Computed values

- (100) 2H Cu3Al martensite surface, 4.2 Å thick: revPBE (remark: doubtful: it includes the strain energy of another functional's geometry) surface energy γ 1.08 J m-2
- (101) tetragonal thallium monoselenide surface, 10.8 Å thick: MACE-MPA-0 (machine-learned potential) surface energy γ 0.25 J m-2
- (110) ordered PdGe0.5Si0.5 surface (#123), 6.5 Å thick: DFT (PBEsol) (remark: doubtful: it includes the strain energy of another functional's geometry) surface energy γ 0.89 J m-2
- (100) rutile tin dioxide surface (#136), 9.7 Å thick: MACE-MPA-0 (machine-learned potential) surface energy γ 1.15 J m-2
- (110) cubic lithium antimonide surface, 13.9 Å thick: DFT (PBE) surface energy γ 0.53 J m-2
- silver lithium chloride AgLiCl2 (#166), (10-10) slab, 5.4 Å thick: MACE-MPA-0 (machine-learned potential) surface energy γ 0.16 J m-2
- Mn-Al compound Mn3Al (#225), (110) slab, 6.1 Å thick: SevenNet-l3i5 (machine-learned potential) (remark: not the ground state) surface energy γ 1.81 J m-2
- (110) B20 PtAl surface, 10.3 Å thick: PET-OMAD-S (machine-learned potential) surface energy γ 1.83 J m-2
- (11-20) Si2CGe surface (#160), 6.6 Å thick: PET-OMAD-S (machine-learned potential) (remark: doubtful: the cell, or its vacuum, may be too small for this result) surface energy γ 0.74 J m-2
- Pd-Au compound PdAu (#166), (11-20) slab, 9.9 Å thick: DFT (PBEsol) surface energy γ 1.62 J m-2
- cobalt palladium arsenide CoPdAs (#62), (001) slab, 10.4 Å thick: DFT (PBEsol) (remark: doubtful: it includes the strain energy of another functional's geometry) surface energy γ 1.62 J m-2
- (11-20) sodium yttrium chloride surface (#148), 3.5 Å thick: PET-MAD-S 1.6 (machine-learned potential) surface energy γ 0.25 J m-2
- (110) copper surface, 6.3 Å thick: MACE-MPA-0 (machine-learned potential) surface energy γ 1.51 J m-2; vs lab value: Cu (Fm-3m): mean surface energy 1.73 J/m² (at high temperature, in vacuum or inert gas, zero creep)
- (10-10) 6H-zinc sulfide surface (#186), 10.9 Å thick: PBE+rVV10L (remark: doubtful: it includes the strain energy of another functional's geometry) surface energy γ 0.92 J m-2
- (001) zirconium disulfide surface (#14), 12.4 Å thick: AM05 (remark: doubtful: it includes the strain energy of another functional's geometry) surface energy γ 0.85 J m-2
- (010) ordered Sn0.5Ge0.5O2 surface (#18), 7.7 Å thick: SevenNet-l3i5 (machine-learned potential) surface energy γ 1.09 J m-2
- molybdenum nickel silicide MoNiSi (#216), (110) slab, 5.9 Å thick: DFT (PBE) surface energy γ 1.73 J m-2
- (11-20) InAlAsSb surface (#160), 6.6 Å thick: SevenNet-l3i5 (machine-learned potential) surface energy γ 0.46 J m-2
- (0001) beta-silicon nitride surface (#176), 4.4 Å thick: DFT (PBE) (remark: doubtful: it includes the strain energy of another functional's geometry) surface energy γ 2.94 J m-2; vs lab value: Si3N4 (phase not stated): mean surface energy 1.8 J/m² (clean powder)
- (110) thortveitite-type yttrium disilicate surface, 5.4 Å thick: SevenNet-0 (machine-learned potential) surface energy γ 1.07 J m-2
- Ru-Ag compound RuAg2 (#225), (111) slab, 14.4 Å thick: DFT (LDA) (remark: doubtful: it includes the strain energy of another functional's geometry) surface energy γ 1.11 J m-2
- titanium chromium oxide TiCrO4 (#65), (100) slab, 6.4 Å thick: optB88-vdW (remark: doubtful: it includes the strain energy of another functional's geometry) surface energy γ 0.84 J m-2
- (001) B20 rhodium germanide surface, 7.3 Å thick: PET-OMAD-S (machine-learned potential) surface energy γ 1.25 J m-2
- (100) RuPtGeSi surface (#4), 9.6 Å thick: DFT (PBE) surface energy γ 0.82 J m-2
- (010) SnGe4STe4 surface (#8), 6.3 Å thick: DFT (LDA) (remark: doubtful: it includes the strain energy of another functional's geometry) surface energy γ 0.47 J m-2
- Y2HfO5 (Cmcm), (001) surface, 5.4 Å film: SevenNet-0 (machine-learned potential) surface energy γ 1.27 J m-2
- Pb2SnSe3 (P-3m1), (11-20) surface, 10.7 Å film: DFT (PBEsol) surface energy γ 0.49 J m-2
- iridium nickel germanide IrNiGe2 (#11), (010) slab, 3.6 Å thick: DFT (PBE) (remark: doubtful: it includes the strain energy of another functional's geometry) surface energy γ 1.07 J m-2
- Mo2CoS4 (C2/m), (100) surface, 11.3 Å film: DFT (PBE) surface energy γ 2.27 J m-2
- (11-20) Hg5SSe2Te2 surface (#160), 6.8 Å thick: Stillinger-Weber (force field) surface energy γ 0.48 J m-2
- (10-10) indium nitride surface, 9.3 Å thick: PET-OMat-S+D3(BJ) (machine-learned potential) surface energy γ 1.49 J m-2
- In (P63/mmc), (0001) surface, 5.5 Å film: DFT (PBEsol) (remark: doubtful: it includes the strain energy of another functional's geometry) surface energy γ 0.47 J m-2; vs lab value: In (I4/mmm): mean surface energy 0.63 J/m² (generally measured just below the melting point)